DFT results

We ran HSE06-D3(BJ)//r2SCAN+rVV10 with a ωB97M-V cluster correction on the etch step (*O)2SiF2 + HCl(g) → (*O)SiClF2 + *OH (HCl breaking the Si-O back bond; once the site has reacted with 2 HF) on α-quartz SiO2(0001) with a bare, siloxane-reconstructed surface (cell area 1.44 nm²) (remark: not checked against measurements) and found that its adsorption energy before reaction (negative if bound) is -0.24 eV and its reaction energy (from the separated reactants to the product) is 0.26 eV.